First-principles data

With DFT (LDA), we obtain for a free-standing 2D crystal of Mo2SSeTe2 (C2/m, monoclinic) (N = 2 layers) an electron affinity of 3.65 eV.
With TASK, we obtain for a free-standing 2D crystal of H2P2ZrO6 (P-3, trigonal) (N = 2 layers) an electron affinity of 1.18 eV.
With DFT (LDA), we obtain for the (110) surface of Pb3SnS2Se2 (P4/mmm) (14.9 Å film) an electron affinity of 3.90 eV.
With rVV10, we obtain for a free-standing 2D crystal of CrS2 (R3m, rhombohedral) (thickness 1 layer) an electron affinity of 5.12 eV.
Calculations on the (100) surface of CdZn4S5 (Imm2) (5.8 Å film) with DFT-r2SCAN yield an electron affinity of 3.51 eV.
With HSEsol, we obtain for zirconium incorporated on the hafnium sublattice (ZrHf) (next to 6 S) in a sheet of Hf2SnS5Se (1 in every 6 substituted) an electron affinity of 5.35 eV.
Calculations on a (100)-oriented film of GdVO4 (≈7-Å-thick layer) with DFT-HSE06 yield an electron affinity of 3.71 eV.
Calculations on a (010)-oriented surface of Rb2CaSn2Se4 (C2/m, monoclinic) (8.3 Å thick) with DFT-HSE06 yield an electron affinity of 2.71 eV.
Calculations on a (11-20)-oriented surface of Mg2Cd3SeTe4 (R3m, rhombohedral) (6.8 Å thick) with DFT-r2SCAN yield an electron affinity of 3.57 eV.
With N12-SX, we obtain for the (11-20) surface of HgGaSbTe (R3m) (4.4 Å film) an electron affinity of 3.43 eV.
Calculations on a neutral At-on-Cd antisite in a sheet of CdAt2 (36-atom cell) with HSE12 yield an electron affinity of 4.79 eV.
With PBEsol+D3(BJ), we obtain for a (100)-oriented surface of SrAu2SnS4 (I222, orthorhombic) (12.9 Å thick) an electron affinity of 3.88 eV.
With DFT-HSE06, we obtain for a (001)-oriented surface of NaO4I (C2/c, monoclinic) (5.9 Å thick) an electron affinity of 5.21 eV.
Calculations on a (11-20)-oriented surface of RbNdS2 (R-3m, rhombohedral) (4.1 Å thick) with DFT-HSE06 yield an electron affinity of 1.72 eV.
Calculations on the (11-20) surface of ZnTe (P6422) (9.2 Å film) with DFT-HSE06 yield an electron affinity of 3.87 eV. When ZnTe (zincblende, F-43m) is measured, the electron affinity is 3.53 eV (300 K).
With r2SCAN+D3(BJ), we obtain for a (110)-oriented surface of La2AgP2O (C2/m, monoclinic) (12.1 Å thick) an electron affinity of 2.27 eV.
Calculations on a (100)-oriented surface of Pb4CdTe5 (C2/m, monoclinic) (7.7 Å thick) with HISS yield an electron affinity of 4.07 eV.
Calculations on the (100) surface of LiZnPO4 (I-4) (11.8 Å film) with DFT-r2SCAN yield an electron affinity of 3.48 eV.
Calculations on a (11-20)-oriented surface of HgAsP (R3m, rhombohedral) (5.2 Å thick) with DFT-r2SCAN yield an electron affinity of 3.56 eV.
Calculations on a free-standing 2D crystal of InGeTe3 (P-31m, trigonal) (N = 2 layers) with r2SCAN+D3(BJ) yield an electron affinity of 4.39 eV.
Calculations on the (10-10) surface of CsK2At3 (P-3m1) (9.0 Å film) with DFT-r2SCAN yield an electron affinity of 1.82 eV.
With DFT-HSE06, we obtain for a (11-20)-oriented surface of CdZn3S2Te2 (P3m1, trigonal) (6.2 Å thick) an electron affinity of 3.36 eV.
Calculations on a (100)-oriented surface of Ag2SiS3 (Cmc21, orthorhombic) (5.7 Å thick) with DFT-HSE06 yield an electron affinity of 3.20 eV.
Calculations on a (010)-oriented surface of SrInClBr2 (P21/m, monoclinic) (14.1 Å thick) with vdW-DF3-opt2 yield an electron affinity of 2.61 eV.